Relaxed structures from a DFT study of OH adsorbed on β-Si3N4(0001) with 6.0 Si-H and 6.0 NH per nm²

They can include metastable forms and reference structures, such as a clean host or a free molecule. Learned potentials proposed many of the starting structures, and made any amorphous part.

A slab (H37N60OSi45, net moment 1 μB), relaxed in r2SCAN+rVV10 with the first 60 atoms held:
143
Lattice="13.1581 0 0 -6.5791 11.3953 0 0 0 25" pbc="T T F"
H 10.907 0.976 5
H 6.859 1.361 5
H 1.971 1.461 5
H 4.328 4.775 5
H 0.28 5.159 5
H 8.55 5.26 5
H -2.251 8.573 5
H 6.859 8.957 5
H 1.971 9.058 5
H 4.546 1.866 5.36
H -0.657 2.727 5.36
H 9.268 3.005 5.359
H -2.033 5.664 5.36
H 5.922 6.525 5.36
H 2.689 6.803 5.359
H 4.546 9.463 5.36
H -0.657 10.323 5.36
H -3.89 10.602 5.359
N 8.772 0 6.197
Si 10.487 0.212 6.197
Si 7.731 1.379 6.197
Si 1.52 2.207 6.197
N -0.203 2.392 6.197
N 4.609 2.426 6.197
N 8.752 2.779 6.197
N 2.193 3.798 6.197
Si 3.908 4.011 6.197
Si 1.152 5.177 6.197
Si 8.099 6.006 6.197
N -1.97 6.225 6.197
N 6.376 6.191 6.197
N 2.173 6.577 6.197
N -4.386 7.597 6.197
Si -2.672 7.809 6.197
Si 7.731 8.975 6.197
Si 1.52 9.804 6.197
N -0.203 9.989 6.197
N 4.609 10.023 6.197
N -4.406 10.375 6.197
N 4.386 0 7.649
N 10.985 1.02 7.649
N 1.97 1.372 7.649
N 6.782 1.406 7.649
Si 5.059 1.591 7.649
Si -1.152 2.42 7.649
Si 9.251 3.586 7.649
N -2.193 3.799 7.649
N 4.406 4.818 7.649
N 0.203 5.205 7.649
N 8.549 5.171 7.649
Si -1.52 5.389 7.649
Si 5.427 6.218 7.649
Si 2.672 7.384 7.649
N 4.386 7.597 7.649
N -2.173 8.617 7.649
N 1.97 8.969 7.649
N 6.782 9.003 7.649
Si 5.059 9.188 7.649
Si -1.152 10.017 7.649
Si -3.908 11.183 7.649
N 8.774 0.006 9.118
Si 10.489 0.196 9.09
Si 7.737 1.39 9.097
Si 1.52 2.214 9.085
N -0.213 2.396 9.107
N 4.609 2.412 9.106
N 8.769 2.791 9.109
N 2.193 3.799 9.108
Si 3.912 4.003 9.093
Si 1.157 5.183 9.1
Si 8.089 6.009 9.096
N -1.958 6.214 9.106
N 6.362 6.192 9.102
N 2.173 6.591 9.11
N 8.77 7.595 9.106
Si -2.673 7.802 9.093
Si 7.736 8.978 9.093
Si 1.51 9.81 9.095
N -0.217 9.992 9.104
N 4.614 10.01 9.104
N -4.404 10.387 9.1
N 10.986 1.01 10.542
N 1.977 1.377 10.522
N 6.787 1.398 10.537
Si -1.196 2.413 10.52
N 4.386 4.829 10.527
N 8.568 5.191 10.536
N -2.22 8.637 10.525
N 1.984 8.993 10.534
N 6.788 8.987 10.53
Si 5.071 1.586 10.568
Si 9.237 3.606 10.578
N 0.212 5.148 10.557
Si -1.506 5.406 10.579
Si 5.425 6.212 10.569
Si 2.665 7.408 10.57
Si 5.075 9.187 10.57
Si -1.166 9.999 10.566
Si -3.911 11.177 10.566
N -2.184 3.799 10.683
N 4.386 7.6 10.675
N -2.196 11.394 10.674
N 4.557 2.477 11.948
N -1.989 6.303 11.942
Si 10.441 0.239 12.009
Si 7.694 1.357 12.016
Si 1.708 2.198 11.999
N -0.146 2.296 12.045
N 8.716 2.733 11.957
Si 3.914 4.069 12.002
Si 1.136 5.173 12.02
Si 8.147 5.998 12.019
N 6.437 6.162 11.951
N 2.113 6.561 11.961
Si -2.69 7.857 12.006
Si 7.69 8.943 12.011
Si 1.544 9.785 12.014
N -0.157 9.952 11.952
N 4.605 10.093 11.953
N -4.483 10.353 11.959
N 2.199 3.819 12.111
N -4.392 7.605 12.144
N 2.172 11.392 12.154
H -0.434 1.444 12.545
H -0.417 3.049 12.704
H 4.678 1.995 12.831
H 9.182 3.003 12.817
H -1.698 5.88 12.818
H 5.977 6.448 12.808
H 2.555 6.841 12.829
H 4.589 9.552 12.81
H -0.625 10.198 12.815
H -3.978 10.575 12.809
H 10.942 1.034 13.157
H 2.05 1.385 13.171
H 6.775 1.383 13.173
H 4.372 4.833 13.175
H 8.58 5.196 13.178
H -2.212 8.639 13.164
H 1.995 8.992 13.176
H 6.768 8.956 13.165
O 0.083 5.053 13.272
H 0.432 4.715 14.122

A slab (H37N60OSi45, net moment 1 μB), relaxed in r2SCAN+rVV10 with the first 60 atoms held:
143
Lattice="13.1581 0 0 -6.5791 11.3953 0 0 0 25" pbc="T T F"
H 10.907 0.976 5
H 6.859 1.361 5
H 1.971 1.461 5
H 4.328 4.775 5
H 0.28 5.159 5
H 8.55 5.26 5
H -2.251 8.573 5
H 6.859 8.957 5
H 1.971 9.058 5
H 4.546 1.866 5.36
H -0.657 2.727 5.36
H 9.268 3.005 5.359
H -2.033 5.664 5.36
H 5.922 6.525 5.36
H 2.689 6.803 5.359
H 4.546 9.463 5.36
H -0.657 10.323 5.36
H -3.89 10.602 5.359
N 8.772 0 6.197
Si 10.487 0.212 6.197
Si 7.731 1.379 6.197
Si 1.52 2.207 6.197
N -0.203 2.392 6.197
N 4.609 2.426 6.197
N 8.752 2.779 6.197
N 2.193 3.798 6.197
Si 3.908 4.011 6.197
Si 1.152 5.177 6.197
Si 8.099 6.006 6.197
N -1.97 6.225 6.197
N 6.376 6.191 6.197
N 2.173 6.577 6.197
N -4.386 7.597 6.197
Si -2.672 7.809 6.197
Si 7.731 8.975 6.197
Si 1.52 9.804 6.197
N -0.203 9.989 6.197
N 4.609 10.023 6.197
N -4.406 10.375 6.197
N 4.386 0 7.649
N 10.985 1.02 7.649
N 1.97 1.372 7.649
N 6.782 1.406 7.649
Si 5.059 1.591 7.649
Si -1.152 2.42 7.649
Si 9.251 3.586 7.649
N -2.193 3.799 7.649
N 4.406 4.818 7.649
N 0.203 5.205 7.649
N 8.549 5.171 7.649
Si -1.52 5.389 7.649
Si 5.427 6.218 7.649
Si 2.672 7.384 7.649
N 4.386 7.597 7.649
N -2.173 8.617 7.649
N 1.97 8.969 7.649
N 6.782 9.003 7.649
Si 5.059 9.188 7.649
Si -1.152 10.017 7.649
Si -3.908 11.183 7.649
N 8.772 0 9.107
Si 10.487 0.201 9.094
Si 7.74 1.385 9.094
Si 1.506 2.206 9.1
N -0.218 2.393 9.104
N 4.617 2.416 9.101
N 8.76 2.791 9.101
N 2.192 3.796 9.143
Si 3.911 3.997 9.092
Si 1.161 5.186 9.093
Si 8.089 6.011 9.094
N -1.961 6.215 9.102
N 6.36 6.187 9.102
N 2.181 6.589 9.105
N -4.386 7.597 9.105
Si -2.67 7.802 9.096
Si 7.737 8.98 9.095
Si 1.508 9.81 9.094
N -0.219 9.989 9.103
N 4.617 10.011 9.103
N -4.402 10.391 9.105
N 10.96 1.024 10.531
N 6.795 1.389 10.531
N 4.375 4.83 10.528
N 0.208 5.178 10.53
N 8.559 5.188 10.531
N -2.2 8.623 10.534
N 1.981 8.991 10.533
N 6.787 8.96 10.527
N 1.986 1.393 10.552
Si 5.083 1.588 10.563
Si -1.175 2.41 10.562
Si 9.234 3.6 10.569
Si -1.518 5.391 10.568
Si 5.422 6.217 10.567
Si 2.667 7.411 10.564
Si 5.079 9.191 10.568
Si -1.161 10.003 10.57
Si -3.906 11.184 10.575
N 4.39 0.005 10.665
N 10.958 3.801 10.674
N 4.385 7.601 10.677
N -0.153 2.385 11.942
N 4.61 2.493 11.944
N 2.125 6.548 11.949
N 4.609 10.093 11.949
N -4.455 10.324 11.943
Si 10.474 0.256 12.01
Si 7.697 1.349 12.013
Si 1.522 2.142 12.018
N 8.696 2.743 11.952
Si 3.971 4.064 12.006
Si 1.078 5.212 12.005
Si 8.138 5.991 12.008
N 6.428 6.15 11.954
N -1.971 6.296 11.951
Si -2.688 7.86 12.015
Si 7.702 8.943 12.005
Si 1.558 9.798 12.011
N -0.147 9.963 11.953
N 8.768 7.59 12.145
N 8.772 0.002 12.152
N 2.19 3.809 12.291
H 4.451 1.926 12.771
H -0.602 2.651 12.812
H 9.178 2.998 12.805
H -2.019 5.746 12.8
H 5.977 6.466 12.803
H 2.578 6.808 12.817
H 4.603 9.555 12.807
H -0.61 10.26 12.802
H -4.254 10.801 12.817
H 10.95 1.044 13.166
H 6.779 1.365 13.169
H 4.37 4.851 13.181
H 0.203 5.181 13.187
H 8.585 5.19 13.167
H -2.212 8.631 13.179
H 2.006 8.992 13.168
H 6.789 8.972 13.167
O 2.051 1.333 13.328
H 2.204 3.785 13.44
H 2.17 1.928 14.12

A slab (H37N60OSi45, net moment 1 μB), relaxed in r2SCAN+rVV10 with the first 60 atoms held:
143
Lattice="13.1581 0 0 -6.5791 11.3953 0 0 0 25" pbc="T T F"
H 10.907 0.976 5
H 6.859 1.361 5
H 1.971 1.461 5
H 4.328 4.775 5
H 0.28 5.159 5
H 8.55 5.26 5
H -2.251 8.573 5
H 6.859 8.957 5
H 1.971 9.058 5
H 4.546 1.866 5.36
H -0.657 2.727 5.36
H 9.268 3.005 5.359
H -2.033 5.664 5.36
H 5.922 6.525 5.36
H 2.689 6.803 5.359
H 4.546 9.463 5.36
H -0.657 10.323 5.36
H -3.89 10.602 5.359
N 8.772 0 6.197
Si 10.487 0.212 6.197
Si 7.731 1.379 6.197
Si 1.52 2.207 6.197
N -0.203 2.392 6.197
N 4.609 2.426 6.197
N 8.752 2.779 6.197
N 2.193 3.798 6.197
Si 3.908 4.011 6.197
Si 1.152 5.177 6.197
Si 8.099 6.006 6.197
N -1.97 6.225 6.197
N 6.376 6.191 6.197
N 2.173 6.577 6.197
N -4.386 7.597 6.197
Si -2.672 7.809 6.197
Si 7.731 8.975 6.197
Si 1.52 9.804 6.197
N -0.203 9.989 6.197
N 4.609 10.023 6.197
N -4.406 10.375 6.197
N 4.386 0 7.649
N 10.985 1.02 7.649
N 1.97 1.372 7.649
N 6.782 1.406 7.649
Si 5.059 1.591 7.649
Si -1.152 2.42 7.649
Si 9.251 3.586 7.649
N -2.193 3.799 7.649
N 4.406 4.818 7.649
N 0.203 5.205 7.649
N 8.549 5.171 7.649
Si -1.52 5.389 7.649
Si 5.427 6.218 7.649
Si 2.672 7.384 7.649
N 4.386 7.597 7.649
N -2.173 8.617 7.649
N 1.97 8.969 7.649
N 6.782 9.003 7.649
Si 5.059 9.188 7.649
Si -1.152 10.017 7.649
Si -3.908 11.183 7.649
N 8.775 0.007 9.123
Si 10.49 0.196 9.088
Si 7.735 1.389 9.096
Si 1.519 2.212 9.084
N -0.216 2.404 9.114
N 4.604 2.409 9.108
N 8.769 2.791 9.112
N 2.191 3.799 9.116
Si 3.911 4.002 9.09
Si 1.159 5.187 9.093
Si 8.087 6.009 9.092
N -1.958 6.211 9.106
N 6.36 6.191 9.107
N 2.175 6.592 9.111
N -4.385 7.595 9.114
Si -2.67 7.8 9.091
Si 7.736 8.977 9.092
Si 1.509 9.811 9.093
N -0.217 9.992 9.107
N 4.617 10.012 9.107
N -4.401 10.383 9.103
N 10.987 1.014 10.544
N 1.968 1.371 10.526
N 6.783 1.397 10.537
Si -1.202 2.418 10.522
N 4.381 4.826 10.53
N 8.559 5.191 10.538
N -2.188 8.608 10.536
N 1.982 8.997 10.536
N 6.791 8.984 10.534
Si 5.067 1.581 10.567
Si 9.226 3.603 10.579
N 0.212 5.169 10.551
Si -1.505 5.405 10.573
Si 5.416 6.21 10.568
Si 2.665 7.415 10.567
Si 5.078 9.189 10.571
Si -1.159 9.996 10.572
Si -3.912 11.171 10.568
N -2.191 3.807 10.705
N 4.385 7.602 10.678
N -2.197 11.386 10.674
N 4.539 2.467 11.948
Si 10.442 0.24 12.009
Si 7.687 1.354 12.016
Si 1.702 2.199 11.996
N 8.707 2.734 11.96
Si 3.908 4.062 12.004
Si 1.144 5.181 12.011
Si 8.12 5.997 12.011
N 6.418 6.159 11.959
N -2.001 6.277 11.977
N 2.114 6.57 11.96
Si -2.699 7.861 12.012
Si 7.691 8.943 12.016
Si 1.547 9.787 12.017
N -0.155 9.956 11.96
N 4.609 10.096 11.956
N -4.47 10.341 11.961
N -0.154 2.325 12.054
N 2.187 3.82 12.121
N 8.754 0 12.157
N 8.762 7.594 12.156
H -0.466 1.493 12.57
H -0.402 3.109 12.678
H -2.384 5.65 12.68
H 4.658 1.981 12.832
H 9.152 3.008 12.829
H 5.965 6.468 12.812
H 2.577 6.835 12.822
H 4.598 9.56 12.817
H -0.617 10.233 12.819
H -3.961 10.561 12.813
H 10.946 1.036 13.157
H 2.024 1.384 13.176
H 6.768 1.379 13.172
H 4.365 4.825 13.178
H 8.587 5.192 13.162
H -2.225 8.655 13.162
H 2.004 8.994 13.175
H 6.767 8.956 13.168
O 0.175 5.037 13.322
H -0.496 5.733 13.373

A slab (H37N60OSi45, net moment 1 μB), relaxed in r2SCAN+rVV10 with the first 60 atoms held:
143
Lattice="13.1581 0 0 -6.5791 11.3953 0 0 0 25" pbc="T T F"
H 10.907 0.976 5
H 6.859 1.361 5
H 1.971 1.461 5
H 4.328 4.775 5
H 0.28 5.159 5
H 8.55 5.26 5
H -2.251 8.573 5
H 6.859 8.957 5
H 1.971 9.058 5
H 4.546 1.866 5.36
H -0.657 2.727 5.36
H 9.268 3.005 5.359
H -2.033 5.664 5.36
H 5.922 6.525 5.36
H 2.689 6.803 5.359
H 4.546 9.463 5.36
H -0.657 10.323 5.36
H -3.89 10.602 5.359
N 8.772 0 6.197
Si 10.487 0.212 6.197
Si 7.731 1.379 6.197
Si 1.52 2.207 6.197
N -0.203 2.392 6.197
N 4.609 2.426 6.197
N 8.752 2.779 6.197
N 2.193 3.798 6.197
Si 3.908 4.011 6.197
Si 1.152 5.177 6.197
Si 8.099 6.006 6.197
N -1.97 6.225 6.197
N 6.376 6.191 6.197
N 2.173 6.577 6.197
N -4.386 7.597 6.197
Si -2.672 7.809 6.197
Si 7.731 8.975 6.197
Si 1.52 9.804 6.197
N -0.203 9.989 6.197
N 4.609 10.023 6.197
N -4.406 10.375 6.197
N 4.386 0 7.649
N 10.985 1.02 7.649
N 1.97 1.372 7.649
N 6.782 1.406 7.649
Si 5.059 1.591 7.649
Si -1.152 2.42 7.649
Si 9.251 3.586 7.649
N -2.193 3.799 7.649
N 4.406 4.818 7.649
N 0.203 5.205 7.649
N 8.549 5.171 7.649
Si -1.52 5.389 7.649
Si 5.427 6.218 7.649
Si 2.672 7.384 7.649
N 4.386 7.597 7.649
N -2.173 8.617 7.649
N 1.97 8.969 7.649
N 6.782 9.003 7.649
Si 5.059 9.188 7.649
Si -1.152 10.017 7.649
Si -3.908 11.183 7.649
N 8.772 -0.001 9.111
Si 10.488 0.199 9.093
Si 7.74 1.385 9.095
Si 1.508 2.214 9.089
N -0.219 2.394 9.103
N 4.617 2.414 9.103
N 8.761 2.791 9.104
N 2.193 3.799 9.114
Si 3.912 3.999 9.096
Si 1.161 5.185 9.095
Si 8.088 6.011 9.094
N -1.961 6.211 9.104
N 6.36 6.192 9.104
N 2.182 6.591 9.105
N -4.386 7.598 9.112
Si -2.669 7.799 9.095
Si 7.74 8.984 9.095
Si 1.508 9.807 9.095
N -0.218 9.989 9.102
N 4.616 10.009 9.104
N -4.398 10.387 9.102
N 10.964 1.018 10.533
N 1.974 1.383 10.524
N 6.794 1.387 10.533
N 4.385 4.818 10.537
N 0.215 5.183 10.537
N 8.562 5.191 10.534
N -2.192 8.617 10.534
N 1.975 8.986 10.538
N 6.795 8.994 10.538
Si 5.078 1.589 10.568
Si -1.167 2.403 10.563
Si 9.241 3.603 10.569
Si -1.502 5.389 10.569
Si 5.418 6.204 10.57
Si 2.663 7.402 10.569
Si 5.079 9.189 10.57
Si -1.161 10.004 10.568
Si -3.912 11.194 10.569
N 4.386 0 10.668
N -2.193 3.798 10.683
N 4.387 7.598 10.684
Si 10.472 0.253 12.008
Si 7.699 1.351 12.01
Si 1.559 2.195 11.996
N -0.147 2.372 11.953
N 4.611 2.481 11.956
N 8.699 2.743 11.952
Si 3.912 4.039 12.011
Si 1.124 5.148 12.01
Si 8.142 6.002 12.006
N 6.436 6.165 11.953
N -1.974 6.288 11.953
N 2.122 6.539 11.955
Si -2.678 7.851 12.01
Si 7.709 8.958 12.011
Si 1.552 9.797 12.011
N -0.152 9.973 11.957
N 4.603 10.089 11.954
N -4.446 10.349 11.965
N 8.77 0.001 12.16
N 2.199 3.794 12.163
N -4.383 7.603 12.159
H 4.567 1.915 12.798
H -0.591 2.735 12.786
H 9.197 2.984 12.798
H -2.031 5.731 12.796
H 5.984 6.503 12.793
H 2.639 6.765 12.794
H 4.546 9.53 12.796
H -0.61 10.342 12.782
H -3.846 10.506 12.771
H 10.946 1.042 13.168
H 6.786 1.368 13.173
H 4.372 4.83 13.175
H 0.21 5.156 13.175
H 8.589 5.201 13.169
H -2.206 8.634 13.172
H 2.001 8.994 13.171
H 6.787 8.963 13.17
H 2.843 0.971 13.807
O 3.644 0.52 14.149
H 3.566 0.562 15.106

A slab (H37N60OSi45, net moment 1 μB), relaxed in r2SCAN+rVV10 with the first 60 atoms held:
143
Lattice="13.1581 0 0 -6.5791 11.3953 0 0 0 25" pbc="T T F"
H 10.907 0.976 5
H 6.859 1.361 5
H 1.971 1.461 5
H 4.328 4.775 5
H 0.28 5.159 5
H 8.55 5.26 5
H -2.251 8.573 5
H 6.859 8.957 5
H 1.971 9.058 5
H 4.546 1.866 5.36
H -0.657 2.727 5.36
H 9.268 3.005 5.359
H -2.033 5.664 5.36
H 5.922 6.525 5.36
H 2.689 6.803 5.359
H 4.546 9.463 5.36
H -0.657 10.323 5.36
H -3.89 10.602 5.359
N 8.772 0 6.197
Si 10.487 0.212 6.197
Si 7.731 1.379 6.197
Si 1.52 2.207 6.197
N -0.203 2.392 6.197
N 4.609 2.426 6.197
N 8.752 2.779 6.197
N 2.193 3.798 6.197
Si 3.908 4.011 6.197
Si 1.152 5.177 6.197
Si 8.099 6.006 6.197
N -1.97 6.225 6.197
N 6.376 6.191 6.197
N 2.173 6.577 6.197
N -4.386 7.597 6.197
Si -2.672 7.809 6.197
Si 7.731 8.975 6.197
Si 1.52 9.804 6.197
N -0.203 9.989 6.197
N 4.609 10.023 6.197
N -4.406 10.375 6.197
N 4.386 0 7.649
N 10.985 1.02 7.649
N 1.97 1.372 7.649
N 6.782 1.406 7.649
Si 5.059 1.591 7.649
Si -1.152 2.42 7.649
Si 9.251 3.586 7.649
N -2.193 3.799 7.649
N 4.406 4.818 7.649
N 0.203 5.205 7.649
N 8.549 5.171 7.649
Si -1.52 5.389 7.649
Si 5.427 6.218 7.649
Si 2.672 7.384 7.649
N 4.386 7.597 7.649
N -2.173 8.617 7.649
N 1.97 8.969 7.649
N 6.782 9.003 7.649
Si 5.059 9.188 7.649
Si -1.152 10.017 7.649
Si -3.908 11.183 7.649
N 8.771 0 9.108
Si 10.487 0.201 9.093
Si 7.737 1.384 9.095
Si 1.509 2.212 9.094
N -0.219 2.394 9.102
N 4.616 2.412 9.104
N 8.758 2.791 9.102
N 2.193 3.798 9.11
Si 3.909 3.998 9.094
Si 1.161 5.183 9.093
Si 8.088 6.009 9.095
N -1.963 6.213 9.104
N 6.361 6.19 9.104
N 2.182 6.589 9.103
N -4.384 7.597 9.122
Si -2.666 7.801 9.1
Si 7.739 8.983 9.093
Si 1.511 9.807 9.094
N -0.219 9.987 9.106
N 4.617 10.01 9.102
N -4.401 10.387 9.1
N 10.965 1.02 10.531
N 1.977 1.389 10.532
N 6.789 1.379 10.533
N 4.384 4.817 10.534
N 0.212 5.183 10.532
N 8.561 5.186 10.534
N 2.003 8.992 10.528
N 6.789 8.982 10.53
Si 5.074 1.585 10.568
Si -1.16 2.402 10.567
Si 9.241 3.595 10.568
Si -1.502 5.381 10.563
Si 5.415 6.2 10.567
Si 2.664 7.4 10.567
N -2.196 8.617 10.554
Si 5.072 9.186 10.567
Si -1.157 10.008 10.575
Si -3.921 11.199 10.564
N 10.964 3.794 10.679
N 4.387 7.594 10.683
N -2.201 11.393 10.671
N 8.694 2.736 11.949
N -1.98 6.28 11.947
N 2.116 6.541 11.949
N -0.136 9.968 11.945
N -4.468 10.342 11.949
Si 10.476 0.253 12.005
Si 7.695 1.338 12.011
Si 1.56 2.193 12.009
N -0.146 2.363 11.952
N 4.602 2.486 11.952
Si 3.896 4.047 12.008
Si 1.122 5.145 12.006
Si 8.13 5.978 12.008
N 6.43 6.157 11.954
Si -2.683 7.83 12.005
Si 7.69 8.955 12.002
Si 1.561 9.793 12.003
N 4.61 10.089 11.953
N 2.192 3.797 12.156
N 8.766 7.591 12.17
N 2.198 11.392 12.15
H -3.862 10.486 12.747
H 4.563 1.93 12.797
H -0.605 2.674 12.798
H 9.198 2.97 12.795
H -2.008 5.731 12.796
H 5.974 6.479 12.798
H 2.611 6.784 12.797
H 4.555 9.533 12.796
H -0.648 9.912 12.818
H 10.945 1.04 13.168
H 2.005 1.394 13.171
H 6.79 1.365 13.178
H 4.366 4.833 13.17
H 0.205 5.161 13.168
H 8.582 5.184 13.171
H 1.991 8.989 13.169
H 6.773 8.951 13.162
O -2.197 8.697 13.328
H -2.781 8.541 14.081
H 8.719 7.648 14.44

A slab (H36N60Si45), relaxed in r2SCAN+rVV10 with the first 60 atoms held:
141
Lattice="13.1581 0 0 -6.5791 11.3953 0 0 0 25" pbc="T T F"
H 10.907 0.976 5
H 6.859 1.361 5
H 1.971 1.461 5
H 4.328 4.775 5
H 0.28 5.159 5
H 8.55 5.26 5
H -2.251 8.573 5
H 6.859 8.957 5
H 1.971 9.058 5
H 4.546 1.866 5.36
H -0.657 2.727 5.36
H 9.268 3.005 5.359
H -2.033 5.664 5.36
H 5.922 6.525 5.36
H 2.689 6.803 5.359
H 4.546 9.463 5.36
H -0.657 10.323 5.36
H -3.89 10.602 5.359
N 8.772 0 6.197
Si 10.487 0.212 6.197
Si 7.731 1.379 6.197
Si 1.52 2.207 6.197
N -0.203 2.392 6.197
N 4.609 2.426 6.197
N 8.752 2.779 6.197
N 2.193 3.798 6.197
Si 3.908 4.011 6.197
Si 1.152 5.177 6.197
Si 8.099 6.006 6.197
N -1.97 6.225 6.197
N 6.376 6.191 6.197
N 2.173 6.577 6.197
N -4.386 7.597 6.197
Si -2.672 7.809 6.197
Si 7.731 8.975 6.197
Si 1.52 9.804 6.197
N -0.203 9.989 6.197
N 4.609 10.023 6.197
N -4.406 10.375 6.197
N 4.386 0 7.649
N 10.985 1.02 7.649
N 1.97 1.372 7.649
N 6.782 1.406 7.649
Si 5.059 1.591 7.649
Si -1.152 2.42 7.649
Si 9.251 3.586 7.649
N -2.193 3.799 7.649
N 4.406 4.818 7.649
N 0.203 5.205 7.649
N 8.549 5.171 7.649
Si -1.52 5.389 7.649
Si 5.427 6.218 7.649
Si 2.672 7.384 7.649
N 4.386 7.597 7.649
N -2.173 8.617 7.649
N 1.97 8.969 7.649
N 6.782 9.003 7.649
Si 5.059 9.188 7.649
Si -1.152 10.017 7.649
Si -3.908 11.183 7.649
N 8.773 0.002 9.107
Si 10.489 0.204 9.094
Si 7.74 1.386 9.092
Si 1.505 2.193 9.128
N -0.219 2.402 9.101
N 4.622 2.416 9.099
N 8.758 2.791 9.1
Si 3.91 3.993 9.093
Si 1.162 5.178 9.092
Si 8.089 6.008 9.093
N -1.959 6.214 9.102
N 6.359 6.188 9.103
N 2.181 6.587 9.103
N 8.773 7.592 9.109
Si -2.67 7.801 9.095
Si 7.74 8.978 9.092
Si 1.508 9.814 9.09
N -0.217 9.987 9.102
N 4.617 10.011 9.104
N -4.389 10.374 9.099
N 2.196 3.793 9.163
N 10.96 1.028 10.53
N 6.796 1.393 10.531
N 4.388 4.823 10.536
N 0.209 5.178 10.532
N 8.551 5.183 10.532
N -2.194 8.616 10.536
N 1.983 8.997 10.529
N 6.79 8.959 10.529
N 1.958 1.365 10.559
Si 5.081 1.58 10.556
Si -1.159 2.416 10.564
Si 9.236 3.598 10.565
Si -1.518 5.387 10.565
Si 5.423 6.219 10.566
Si 2.66 7.415 10.557
Si 5.082 9.191 10.567
Si -1.16 10 10.567
Si -3.91 11.192 10.565
N 4.393 -0.001 10.659
N 10.954 3.803 10.667
N 4.381 7.6 10.684
N -0.153 2.405 11.939
N 4.61 2.471 11.948
N 2.098 6.567 11.94
N 4.612 10.095 11.949
N -4.426 10.309 11.945
Si 10.475 0.258 12.001
Si 7.697 1.35 12.011
N 8.697 2.743 11.952
Si 3.979 4.044 12.002
Si 1.084 5.195 11.999
Si 8.138 5.99 12.005
N 6.429 6.16 11.956
N -1.972 6.289 11.952
Si -2.685 7.856 12.015
Si 7.712 8.943 12.002
Si 1.56 9.8 12.006
N -0.145 9.961 11.952
N 8.773 0.003 12.154
Si 1.502 1.881 12.217
N 8.771 7.586 12.152
N 2.218 3.834 12.323
H 4.279 1.86 12.69
H -0.675 2.517 12.798
H 9.205 2.978 12.794
H -2.066 5.72 12.784
H 5.99 6.534 12.787
H 2.612 6.793 12.782
H 4.588 9.552 12.802
H -0.607 10.281 12.794
H -4.306 10.848 12.8
H 10.944 1.038 13.169
H 6.783 1.362 13.171
H 4.43 4.818 13.18
H 0.215 5.186 13.192
H 8.582 5.188 13.167
H -2.205 8.62 13.183
H 2.011 8.996 13.165
H 6.799 8.981 13.168
H 2.2 3.796 13.347
